DFT (r2SCAN) predicts that PuNp<sub>3</sub>Na<sub>4</sub>S<sub>8</sub> (R-3m) has a volume of 24.0 Å^3/atom.

DFT (r2SCAN) gives NiB (Pnma) a plasma energy of 4.65 eV, a root mean square (RMS) electron velocity on the Fermi surface of 4.25 ×10⁵ m/s, a resistivity–mean free path product (ρλ) of 10.1 ×10⁻¹⁶ Ω m², a lowest plasma frequency ω<sub>p</sub> of 4.14 eV, a highest plasma frequency ω<sub>p</sub> in any direction of 5.36 eV and a ρ<sub>0λ</sub> along the best axis of 7.42 ×10⁻¹⁶ Ω m².

r2SCAN shifted to the HSE06 gap predicts that PuPbLiO<sub>5</sub> (C2/c) has a static refractive index n(0) of 2.23, a high-frequency dielectric constant ε<sub>∞</sub> of 4.98, a refractive index at a wavelength of 589 nm of 2.37, a zero-frequency electronic birefringence Δn(0) of 0.171, a birefringence at 589 nm of 0.159 and a constringence of 10.

DFT (r2SCAN) gives Rh3PdSn4 (Pm) a Sn 5p PDOS per atom integrated over occupied states of 2.4 and an E<sub>F</sub>-referenced center of mass of the occupied Sn 5p partial DOS of -3.28 eV.

DFT (r2SCAN) predicts that Zr<sub>4</sub>Ge<sub>3</sub>Si (Pm) has an enthalpy of formation of -0.90 eV atom⁻¹.

r2SCAN+U gives Ni<sub>4</sub>SrO<sub>8</sub> (R-3m) a mean Sr Bader volume of 19.4 Å³, a mean Ni Bader volume of 7.2 Å³ and a mean O Bader volume of 13.2 Å³.

DFT (r2SCAN) gives AmYbBa<sub>2</sub>O<sub>6</sub> (C2/m) a volume of 15.9 Å^3/atom.

r2SCAN+rVV10 predicts that C<sub>2</sub>H<sub>8</sub>Cl<sub>2</sub>CoN<sub>4</sub>S<sub>2</sub> (Cc) has a bulk/shear modulus ratio of 2.30, a compressional wave velocity of 3.56 km s⁻¹, a S-wave velocity V<sub>S</sub> of 1.87 km s⁻¹, a mean sound velocity v<sub>m</sub> of 2.09 km s⁻¹, a θ<sub>Debye</sub> of 268 K and a κ<sub>ph</sub>,min of 0.75 W/(m·K).